First-principles data

formula, system, functional, remark, result
"bare NiSi(010), in the setting Pnma, whose b is the shortest axis", "surface Si atom (bonded to 4 Ni and Si, and to N of the adsorbate; level with the adsorbate-free surface's top heavy atom) beside intact adsorbed HNMe2, coverage 0.89 per nm²", r2SCAN ΔSCF on r2SCAN+rVV10 geometries, "its lab check passed, but had no case like this; the thin slab distorts; the surface is metastable, as it has a lower form", "core-level Si 2p3/2 binding energy (from the Fermi level, calibrated to one measured line) 99.81 eV; core-level Si 2p3/2 binding-energy shift (relative to the substrate's own line) 0.25 eV; initial-state part of the Si 2p3/2 shift (relative to the substrate's own line) 0.15 eV; final-state (screening) part of the Si 2p3/2 shift (relative to the substrate's own line) 0.10 eV"
a-Al2O3 (7.2 OH/nm²), "Si atom (bonded to O and 3 C) of intact adsorbed SiMe3(OEt), at a coverage of 0.90/nm²", r2SCAN ΔSCF on r2SCAN+rVV10 geometries, "its lab check passed, but had no case like this; one small patch, and a learned potential made the glass; the surface is metastable, as it has a lower form", "core-level Si 2p3/2 binding energy (from the vacuum level of the adsorbate-free surface, calibrated to one measured line) 106.75 eV"
bare CoSi2(111) slab whose topmost trilayer is Si–Co–Si, "surface Si atom (bonded to 3 Co and 3 Si, and to C of the adsorbate; 0.1 Å below the adsorbate-free surface's top heavy atom) beside intact adsorbed Pt(MeCp)Me3, at a coverage of 0.91/nm²", PBEsol ΔSCF on r2SCAN+rVV10 geometries, "its lab check passed, but had no case like this", "core-level Si 2p3/2 binding energy (from the Fermi level, calibrated to one measured line) 99.36 eV; core-level Si 2p3/2 binding-energy shift (relative to the substrate's own line) -0.21 eV"
"dried non-crystalline SiO2 with strained, surface-exposed Si and free OH at an areal density of 1.4 nm⁻²", "surface Si atom (bonded to 3 O, and to F of the adsorbate; 0.9 Å below the adsorbate-free surface's top heavy atom) beside reacted NF3 (split into FNO (with O from the slab, with no bond to the surface) and 2 × F (on Si)), at a coverage of 0.69/nm²", HSE06 ΔSCF on r2SCAN+rVV10 geometries, "its lab check passed, but had no case like this; one small patch, and a learned potential made the glass; the surface is metastable, as it has a lower form; other products may be lower", "core-level Si 2p3/2 binding energy (from the vacuum level of the adsorbate-free surface, calibrated to one measured line) 109.22 eV; core-level Si 2p3/2 binding-energy shift (relative to the substrate's own line) 0.37 eV"